Simulation summary

- an extra Al atom in amorphous TiSi, relaxed from the largest voids, mean over sites: RPBE on r²SCAN geometries (remark: the same calculation in r2SCAN missed its lab check; a learned potential made the glass; other atoms move most in some hops; some hops don't start from their lowest state; single hops understate the barrier to diffusion) energy barrier of the most facile single hop 0.93 eV, saddle-point energy of the lowest-barrier hop relative to bulk Al 1.47 eV
- Rh [Fm-3m, No. 225], sulfur at a substitutional site (SRh): r2SCAN (remark: not checked against measurements) formation energy relative to the most stable S site 0.00 eV